Crystal  Case  Functional  Quadrupole coupling eQVzz/h of ⁶⁹Ga [MHz]  Net spin on the atom (in its Voronoi cell) [electrons]
GaN (gallium nitride)  (B_{Ga}–B_{Ga}) defect complex, charge +1, spin 1/2, about C1 symmetry, nucleus: Ga with 4 N at 1.91 to 2.01 Å, 2.01 Å from the atom with the most spin  DD-PBE0 on HSE06 geometries  18.3  -0.004